Simulation summary

| Compound | Case | Theory | Remark | Result |
|---|---|---|---|---|
| bare Ru(0001) | bis(ethylcyclopentadienyl)ruthenium adsorbed on a full inhibitor layer of trichloro(propyl)silane (bound by Si(nPr)Cl3 → SiC3H7Cl* + 2 Cl*; 1.3 per nm²), less one molecule per cell,, 1.57 nm² cell | transition-state theory on optB88-vdW//r2SCAN+rVV10 | not checked against measurements; with estimated vibrations | Arrhenius desorption activation energy of the intact molecule at 250 °C 2.64 eV; lg(k_des/s⁻¹), molecular desorption, T = 150 °C -13.0; lg(k_des/s⁻¹), molecular desorption, T = 250 °C -7.0; lg(k_des/s⁻¹), molecular desorption, T = 350 °C -2.9 |
| a-Si3N4 slab terminated by NH2 (4.3 nm⁻²) and NH (4.3 nm⁻²) | MoOF4 adsorbed on a full inhibitor layer of acetic acid (bound by AcOH + NH2* → C2H3O2* + NH3; 4.3 per nm²), 1.16 nm² of surface per supercell | transition-state theory on HSE06-D3(BJ)//r2SCAN+rVV10 | not checked against measurements; one patch of a glass that a learned potential made; the slab has a lower form; with estimated vibrations | Arrhenius desorption activation energy of the intact molecule at 400 °C 1.11 eV; lg(k_des/s⁻¹), molecular desorption, T = 250 °C 5.1; lg(k_des/s⁻¹), molecular desorption, T = 400 °C 7.5; lg(k_des/s⁻¹), molecular desorption, T = 550 °C 9.0 |
| OH-terminated amorphous SiO2 (4.1 OH nm⁻²) | trichloro(cyclopentadienyl)hafnium adsorbed on a full inhibitor layer of (dimethylamino)trimethylsilane (bound by SiMe3(NMe2) + H* → SiC3H9* + C2H7N; 2.8 per nm²), less one molecule per cell,, 1.45 nm² of surface per supercell | transition-state theory on rev-vdW-DF2//r2SCAN+rVV10 | not checked against measurements; one patch of a glass that a learned potential made; the slab has a lower form; with estimated vibrations | Arrhenius desorption activation energy of the intact molecule at 250 °C 0.56 eV; lg(k_des/s⁻¹), molecular desorption, T = 150 °C 11.0; lg(k_des/s⁻¹), molecular desorption, T = 250 °C 12.3 |
| bare W(110) surface | Mo(CO)6 adsorbed on a full inhibitor layer of acetylacetone (enol) (bound by Hacac → C5H7O2* + ½ H2; 2.7 per nm²), less one molecule per cell,, 1.48 nm² of surface per supercell | transition-state theory on rev-vdW-DF2//r2SCAN+rVV10 | not checked against measurements; the adsorbed molecule has taken so much charge that it has all but reacted; with estimated vibrations | Arrhenius desorption activation energy of the intact molecule at 250 °C 4.83 eV; lg(k_des/s⁻¹), molecular desorption, T = 150 °C -38.1; lg(k_des/s⁻¹), molecular desorption, T = 250 °C -27.0; lg(k_des/s⁻¹), molecular desorption, T = 350 °C -19.6 |
| OH-terminated amorphous Al2O3 (7.2 OH nm⁻²) | MoO2Cl2 adsorbed on a full inhibitor layer of pyrrole (bound by pyrrole + OH* → C4H4N* + H2O; 2.7 per nm²), less one molecule per cell,, 1.11 nm² of surface per supercell | transition-state theory on HSE06-D3(BJ)//r2SCAN+rVV10 | not checked against measurements; one patch of a glass that a learned potential made; the slab has a lower form; with estimated vibrations | Arrhenius desorption activation energy of the intact molecule at 400 °C 1.07 eV; lg(k_des/s⁻¹), molecular desorption, T = 250 °C 6.9; lg(k_des/s⁻¹), molecular desorption, T = 400 °C 9.3; lg(k_des/s⁻¹), molecular desorption, T = 550 °C 10.7 |
| bare TiN(100) surface | benzenethiol adsorbed, 1.16 nm² of surface per supercell | transition-state theory on rev-vdW-DF2//r2SCAN+rVV10 | not checked against measurements | Arrhenius desorption activation energy of the intact molecule at 250 °C 0.93 eV; lg(k_des/s⁻¹), molecular desorption, T = 150 °C 6.3; lg(k_des/s⁻¹), molecular desorption, T = 250 °C 8.4; lg(k_des/s⁻¹), molecular desorption, T = 350 °C 9.9; lg(k_des/s⁻¹), molecular desorption, T = 450 °C 10.9 |
| amorphous Ta2O5 with 4.7 OH per nm² | tetraisopropoxohafnium adsorbed, 1.27 nm² cell | transition-state theory on rev-vdW-DF2//r2SCAN+rVV10 | not checked against measurements; one patch of a glass that a learned potential made; the adsorbed molecule has a nearly broken bond; the slab has a lower form | Arrhenius desorption activation energy of the intact molecule at 250 °C 2.24 eV; lg(k_des/s⁻¹), molecular desorption, T = 150 °C -1.7; lg(k_des/s⁻¹), molecular desorption, T = 250 °C 3.4; lg(k_des/s⁻¹), molecular desorption, T = 350 °C 6.9; lg(k_des/s⁻¹), molecular desorption, T = 450 °C 9.4 |
| amorphous MoO3 with 4.1 OH per nm² (a model of molybdenum's native oxide) | MoCl5 adsorbed on a full inhibitor layer of butanethiol (bound by BuSH + OH* → C4H9S* + H2O; 4.1 per nm²), 1.46 nm² cell | transition-state theory on HSE06-D3(BJ)//r2SCAN+rVV10 | not checked against measurements; one patch of a glass that a learned potential made; with estimated vibrations | Arrhenius desorption activation energy of the intact molecule at 400 °C 0.75 eV; lg(k_des/s⁻¹), molecular desorption, T = 250 °C 9.3; lg(k_des/s⁻¹), molecular desorption, T = 400 °C 10.9; lg(k_des/s⁻¹), molecular desorption, T = 550 °C 11.9 |
| bare Cu(111) surface | (diisopropylamino)silane adsorbed, 0.88 nm² of surface per supercell | transition-state theory on rev-vdW-DF2//r2SCAN+rVV10 | this method missed its lab check on desorption | Arrhenius desorption activation energy of the intact molecule at 250 °C 0.73 eV; lg(k_des/s⁻¹), molecular desorption, T = 150 °C 10.0; lg(k_des/s⁻¹), molecular desorption, T = 250 °C 11.7; lg(k_des/s⁻¹), molecular desorption, T = 350 °C 12.8 |
| amorphous HfO2 with 6.7 OH per nm² | (cyclopentadienyl)tris(dimethylamido)hafnium adsorbed on a full inhibitor layer of butyl(dimethylamino)dimethylsilane (bound by SiMe2(nBu)(NMe2) + H* → SiC6H15* + C2H7N; 2.5 per nm²), 1.19 nm² cell | transition-state theory on ωB97M-V//r2SCAN+rVV10 | not checked against measurements; one patch of a glass that a learned potential made; with estimated vibrations | Arrhenius desorption activation energy of the intact molecule at 250 °C 0.77 eV; lg(k_des/s⁻¹), molecular desorption, T = 150 °C 9.9; lg(k_des/s⁻¹), molecular desorption, T = 250 °C 11.7; lg(k_des/s⁻¹), molecular desorption, T = 350 °C 12.9 |
| bare Mo(110) surface | bis(cyclopentadienyl)dihydridomolybdenum adsorbed on a full inhibitor layer of aniline (bound by aniline → C6H6N* + ½ H2; 2.6 per nm²), less one molecule per cell,, 1.54 nm² of surface per supercell | transition-state theory on optB88-vdW//r2SCAN+rVV10 | not checked against measurements; with estimated vibrations | Arrhenius desorption activation energy of the intact molecule at 250 °C 2.25 eV; lg(k_des/s⁻¹), molecular desorption, T = 150 °C -8.4; lg(k_des/s⁻¹), molecular desorption, T = 250 °C -3.2; lg(k_des/s⁻¹), molecular desorption, T = 350 °C 0.2 |
| hydroxylated monoclinic ZrO2(-111), with 4.5 bridging OH per nm² | MoCl5 adsorbed on a full inhibitor layer of aniline (bound by aniline + OH* → C6H6N* + H2O; 2.3 per nm²), less one molecule per cell,, 1.33 nm² cell | transition-state theory on HSE06-D3(BJ)//r2SCAN+rVV10 | not checked against measurements; with estimated vibrations | Arrhenius desorption activation energy of the intact molecule at 400 °C 3.13 eV; lg(k_des/s⁻¹), molecular desorption, T = 250 °C -12.5; lg(k_des/s⁻¹), molecular desorption, T = 400 °C -5.7; lg(k_des/s⁻¹), molecular desorption, T = 550 °C -1.4 |